First-principles data

Formula, Case, Functional, Remark, Result
"2,2,6,6-tetramethyl-3,5-heptanedione (enol) adsorbed on amorphous SiO2 with 2.1 OSiMe3 and 2.1 OH per nm²", "coverage 0.69 per nm², intact", r2SCAN+rVV10, "distant slab atoms move, so it may depend on the cell's size; one small patch, and a learned potential made the glass; the surface is metastable, as it has a lower form; at best metastable, as a reacted form is lower in r2SCAN+rVV10", distortion energy of the surface on adsorption 0.22 eV; adsorbate preparation energy 0.02 eV; interaction energy between the deformed adsorbate and the deformed surface -1.13 eV; Ec^nl contribution to E_ads -0.61 eV
"Ga(tBu)3 adsorbed on hydroxylated α-Al2O3(0001), with 15.3 bridging OH per nm²", "coverage 0.73 per nm², intact", r2SCAN+rVV10, -, distortion energy of the surface on adsorption 0.05 eV; adsorbate preparation energy 0.09 eV; interaction energy between the deformed adsorbate and the deformed surface -1.05 eV; Ec^nl contribution to E_ads -0.67 eV
tBuCOOH adsorbed on bare Cu(111), "coverage 1.14 per nm², intact", r2SCAN+rVV10, -, distortion energy of the surface on adsorption 0.04 eV; adsorbate preparation energy 0.08 eV; interaction energy between the deformed adsorbate and the deformed surface -0.94 eV; Ec^nl contribution to E_ads -0.40 eV
"EtSH adsorbed on 4H-SiC(0001), with one OH on each top Si atom", "coverage 1.02 per nm², intact", r2SCAN+rVV10, an idealized termination, distortion energy of the surface on adsorption 0.07 eV; adsorbate preparation energy 0.00 eV; interaction energy between the deformed adsorbate and the deformed surface -0.45 eV; Ec^nl contribution to E_ads -0.23 eV
"Si(OEt)4 adsorbed on Si(111), with one CH3 on each top Si atom", "coverage 0.87 per nm², intact", r2SCAN+rVV10, -, distortion energy of the surface on adsorption 0.01 eV; adsorbate preparation energy 0.02 eV; interaction energy between the deformed adsorbate and the deformed surface -0.60 eV; Ec^nl contribution to E_ads -0.44 eV
Ru(EtCp)2 adsorbed on a free monolayer of h-BN, "coverage 0.74 per nm², intact", r2SCAN+rVV10, -, distortion energy of the surface on adsorption 0.00 eV; adsorbate preparation energy 0.00 eV; interaction energy between the deformed adsorbate and the deformed surface -0.68 eV; Ec^nl contribution to E_ads -0.48 eV
clean anatase TiO2(101) with adsorbed ClF3, "coverage 0.86 per nm², intact", r2SCAN+rVV10, "at best metastable, as a reacted form is lower in r2SCAN+rVV10", distortion energy of the surface on adsorption 0.41 eV; adsorbate preparation energy 0.48 eV; interaction energy between the deformed adsorbate and the deformed surface -2.10 eV; Ec^nl contribution to E_ads -0.27 eV; change in zero-point vibrational energy on adsorption 0.03 eV; highest harmonic ν̃ of the adsorbate 639 1/cm
"SiMe3(NMe2) adsorbed on hydroxylated rutile SnO2(110), with 4.7 terminal OH and 4.7 bridging OH per nm²", "coverage 0.78 per nm², intact", r2SCAN+rVV10, -, distortion energy of the surface on adsorption 0.15 eV; adsorbate preparation energy 0.04 eV; interaction energy between the deformed adsorbate and the deformed surface -0.98 eV; Ec^nl contribution to E_ads -0.43 eV
"EtSH adsorbed on hydroxylated monoclinic HfO2(001), with 7.6 bridging OH per nm²", "coverage 0.95 per nm², intact", r2SCAN+rVV10, -, distortion energy of the surface on adsorption 0.16 eV; adsorbate preparation energy 0.02 eV; interaction energy between the deformed adsorbate and the deformed surface -1.11 eV; Ec^nl contribution to E_ads -0.34 eV
"atomic H adsorbed on AlN(0001), with three F for every four top Al atoms", coverage 1.00 per nm², r2SCAN+rVV10, the slab has an unscreened polarization field; a bond of the surface opens, distortion energy of the surface on adsorption 2.34 eV; interaction energy between the deformed adsorbate and the deformed surface -3.18 eV; Ec^nl contribution to E_ads -0.01 eV; change in zero-point vibrational energy on adsorption 0.31 eV; highest harmonic ν̃ of the adsorbate 3176 1/cm
clean RuAl(110) with adsorbed CH2F2, "coverage 1.00 per nm², intact", r2SCAN+rVV10, -, distortion energy of the surface on adsorption 0.01 eV; adsorbate preparation energy 0.01 eV; interaction energy between the deformed adsorbate and the deformed surface -0.36 eV; Ec^nl contribution to E_ads -0.18 eV; change in zero-point vibrational energy on adsorption 0.02 eV; highest harmonic ν̃ of the adsorbate 3122 1/cm
"ZnEt2 adsorbed on amorphous Si2N2O with 1.7 NH2, 3.4 OH and 3.4 NH per nm²", "coverage 0.85 per nm², intact", r2SCAN+rVV10, "one small patch, and a learned potential made the glass; the surface is metastable, as it has a lower form", distortion energy of the surface on adsorption 0.11 eV; adsorbate preparation energy 0.10 eV; interaction energy between the deformed adsorbate and the deformed surface -1.03 eV; Ec^nl contribution to E_ads -0.43 eV